Simulation summary

tetragonal MoCo₃ (space group #139); PBEsol+DMFT; largest local d moment surviving at long times in the paramagnet 0.473 μ_B; largest unscreened (instantaneous) d-shell local moment 1.756 μ_B; mass enhancement m*/m 1.627
rhombohedral Co₂NiIn₂ (space group #160), in the Co₂NiAl₂ lattice; PBEsol+DMFT; largest local d moment surviving at long times in the paramagnet 0.600 μ_B; largest unscreened (instantaneous) d-shell local moment 1.450 μ_B; mass enhancement m*/m 1.901
hexagonal TiO (space group #189), (0001) biaxial strain, ε = +3%; PBEsol+DMFT; largest local d moment surviving at long times in the paramagnet 0.058 μ_B; largest unscreened (instantaneous) d-shell local moment 1.478 μ_B; mass enhancement m*/m 1.235
tetragonal Ti₄NbCo₅ (space group #123), under 3 GPa pressure; PBEsol+DMFT; largest local d moment surviving at long times in the paramagnet 0.602 μ_B; largest unscreened (instantaneous) d-shell local moment 1.762 μ_B; mass enhancement m*/m 1.741
tetragonal ordered Al₃Mo₀.₅W₀.₅Co₂ (space group #139), in the Ti₆MoWCo₄ lattice; PBEsol+DMFT; largest local d moment surviving at long times in the paramagnet 0.443 μ_B; largest unscreened (instantaneous) d-shell local moment 1.844 μ_B; mass enhancement m*/m 1.525
orthorhombic CoB (space group #62); PBEsol+DMFT; largest local d moment surviving at long times in the paramagnet 0.093 μ_B; largest unscreened (instantaneous) d-shell local moment 1.405 μ_B; mass enhancement m*/m 1.287
trigonal MgMn₂P₂ (space group #164); PBEsol+DMFT; largest local d moment surviving at long times in the paramagnet 1.174 μ_B; largest unscreened (instantaneous) d-shell local moment 2.224 μ_B; mass enhancement m*/m 2.383
tetragonal VPd₂Cu (space group #123); PBEsol+DMFT; largest local d moment surviving at long times in the paramagnet 0.808 μ_B; largest unscreened (instantaneous) d-shell local moment 2.128 μ_B; mass enhancement m*/m 1.515